First-principles data

We ran r2SCAN on Hf₂Rh₄Pd₂B (I4/mmm) and found that its unscreened free-carrier plasma energy ħω_p is 3.15 eV, its lowest unscreened intraband plasma energy over electric-field directions is 2.85 eV, its position of the lowest plasmon resonance is 21.71 eV, its α_s (opaque sample) is 47 %, its T_lum (film thickness 10 nm) is 17 % and its spectral width of the hyperbolic regime is 0.00 eV.
When Li4CaIn8 (I4/mmm) is calculated with r2SCAN, the unscreened free-carrier plasma energy ħω_p is 4.93 eV, the lowest unscreened intraband plasma energy over electric-field directions is 4.28 eV, the position of the lowest plasmon resonance is 11.32 eV, the −Re(ε)/Im(ε) at a wavelength of 633 nm is 0.71, the α_s (opaque sample) is 25 % and the T_lum (film thickness 10 nm) is 18 %.
When Ca₃AuO (Pm3̄m) is calculated with r2SCAN, the unscreened free-carrier plasma energy ħω_p is 3.81 eV, the position of the lowest plasmon resonance is 2.18 eV, the spectral width of the transmission window above the plasmon is 0.00 eV, the −Re(ε)/Im(ε) at a wavelength of 633 nm is 1.7, the α_s (opaque sample) is 42 % and the T_lum (film thickness 10 nm) is 84 %.
When Y4ZrIr5 (P4/mmm) is calculated with r2SCAN, the unscreened free-carrier plasma energy ħω_p is 4.20 eV, the lowest unscreened intraband plasma energy over electric-field directions is 3.37 eV, the position of the lowest plasmon resonance is 11.74 eV, the −Re(ε)/Im(ε) at a wavelength of 633 nm is 0.51, the α_s (opaque sample) is 39 % and the T_lum (film thickness 10 nm) is 41 %.
When Sc4NiRh3 (P4/mmm) is calculated with r2SCAN, the unscreened free-carrier plasma energy ħω_p is 4.52 eV, the lowest unscreened intraband plasma energy over electric-field directions is 3.96 eV, the position of the lowest plasmon resonance is 11.34 eV, the −Re(ε)/Im(ε) at a wavelength of 633 nm is 0.53, the α_s (opaque sample) is 41 % and the T_lum (film thickness 10 nm) is 48 %.
When CuAuO2 (I4122) is calculated with r2SCAN, the unscreened free-carrier plasma energy ħω_p is 2.20 eV, the lowest unscreened intraband plasma energy over electric-field directions is 2.11 eV, the position of the lowest plasmon resonance is 1.72 eV, the spectral width of the transmission window above the plasmon is 0.00 eV, the α_s (opaque sample) is 69 % and the T_lum (film thickness 10 nm) is 68 %.
We ran r2SCAN on La2Cu3AuGe4 (P-4m2) and found that its unscreened free-carrier plasma energy ħω_p is 4.21 eV, its lowest unscreened intraband plasma energy over electric-field directions is 3.55 eV, its position of the lowest plasmon resonance is 14.27 eV, its α_s (opaque sample) is 42 %, its T_lum (film thickness 10 nm) is 23 % and its spectral width of the hyperbolic regime is 0.00 eV.
When HfFeGe (I4/mmm) is calculated with r2SCAN, the unscreened free-carrier plasma energy ħω_p is 3.93 eV, the lowest unscreened intraband plasma energy over electric-field directions is 3.87 eV, the position of the lowest plasmon resonance is 18.30 eV, the α_s (opaque sample) is 47 %, the T_lum (film thickness 10 nm) is 29 % and the spectral width of the hyperbolic regime is 0.00 eV.
We ran r2SCAN on ZrPdCu (I4mm) and found that its unscreened free-carrier plasma energy ħω_p is 4.24 eV, its lowest unscreened intraband plasma energy over electric-field directions is 3.73 eV, its position of the lowest plasmon resonance is 11.43 eV, its threshold photon energy ħω_ib for interband absorption is 0.53 eV, its α_s (opaque sample) is 53 % and its T_lum (film thickness 10 nm) is 26 %.
When La₂Pt₄Ga₃As (P4̄m2) is calculated with r2SCAN, the unscreened free-carrier plasma energy ħω_p is 4.06 eV, the lowest unscreened intraband plasma energy over electric-field directions is 1.75 eV, the position of the lowest plasmon resonance is 12.67 eV, the −Re(ε)/Im(ε) at a wavelength of 633 nm is 0.28, the α_s (opaque sample) is 40 % and the T_lum (film thickness 10 nm) is 32 %.
We ran r2SCAN on CrPd₄PtP (P4/mmm) and found that its unscreened free-carrier plasma energy ħω_p is 4.13 eV, its lowest unscreened intraband plasma energy over electric-field directions is 3.87 eV, its −Re(ε)/Im(ε) at a wavelength of 633 nm is 0.02, its α_s (opaque sample) is 40 %, its T_lum (film thickness 10 nm) is 18 % and its spectral width of the hyperbolic regime is 0.00 eV.
When Y₆TeS₁₂ (R3̄) is calculated with r2SCAN, the unscreened free-carrier plasma energy ħω_p is 0.44 eV, the lowest unscreened intraband plasma energy over electric-field directions is 0.36 eV, the position of the lowest plasmon resonance is 18.25 eV, the α_s (opaque sample) is 74 %, the T_lum (film thickness 10 nm) is 77 % and the spectral width of the hyperbolic regime is 0.00 eV.
We ran r2SCAN on Y₅Sc₄ (P6₃/mcm) and found that its unscreened free-carrier plasma energy ħω_p is 1.42 eV, its lowest unscreened intraband plasma energy over electric-field directions is 1.09 eV, its position of the lowest plasmon resonance is 12.44 eV, its α_s (opaque sample) is 44 %, its T_lum (film thickness 10 nm) is 24 % and its spectral width of the hyperbolic regime is 0.00 eV.
We ran r2SCAN on Ca2Ag6In (P-3m1) and found that its unscreened free-carrier plasma energy ħω_p is 4.80 eV, its lowest unscreened intraband plasma energy over electric-field directions is 4.39 eV, its position of the lowest plasmon resonance is 3.76 eV, its spectral width of the transmission window above the plasmon is 0.00 eV, its −Re(ε)/Im(ε) at a wavelength of 633 nm is 1.5 and its α_s (opaque sample) is 22 %.
We ran r2SCAN on La₃MgZn₈ (R3m) and found that its unscreened free-carrier plasma energy ħω_p is 3.24 eV, its lowest unscreened intraband plasma energy over electric-field directions is 2.68 eV, its position of the lowest plasmon resonance is 11.84 eV, its −Re(ε)/Im(ε) at a wavelength of 633 nm is 0.64, its α_s (opaque sample) is 29 % and its T_lum (film thickness 10 nm) is 19 %.
When NiIr (P4/mmm) is calculated with r2SCAN, the unscreened free-carrier plasma energy ħω_p is 6.08 eV, the lowest unscreened intraband plasma energy over electric-field directions is 4.85 eV, the position of the lowest plasmon resonance is 23.50 eV, the −Re(ε)/Im(ε) at a wavelength of 633 nm is 0.94, the α_s (opaque sample) is 21 % and the T_lum (film thickness 10 nm) is 13 %.